crystal; symmetry; system; method; remark; result
TaMnAl2; P4/mmm; constrained to the VMnAl2 lattice; LDA; doubtful; mean carrier speed at the Fermi energy 3.508 10⁵ m/s
Co3Al2; R-3m; +1.6% uniaxial strain along [0001]; MS0; -; net magnetization 0.60 μB/atom
ScSiO; R-3m; -; r2SCAN; -; volume 14.7 Å3/atom
GdAg2Zn; C2/c; -; HSE06; -; "N(E) within ~0.2 eV of EF 0.364 states/eV per atom; spin polarisation near the Fermi level -1.84 %; highest spin moment of any atom 7.170 Bohr magnetons"